Computed values

Formula  Symmetry  Case  Theory  Result
CoAlSi  P4/nmm  -  PET-OMat-S (machine-learned potential)  Voigt–Reuss–Hill shear modulus 77.20 GPa; Hill Young's modulus E_H 196.5 GPa; second-order elastic constant C11 228.5 GPa; second-order elastic constant C12 69.26 GPa; second-order elastic constant C13 100.3 GPa; second-order elastic constant C33 329.9 GPa
BeCa2H2MgSb2  P3m1  1/1 SL  PBEsol  volume per atom 19.1 Å^3/atom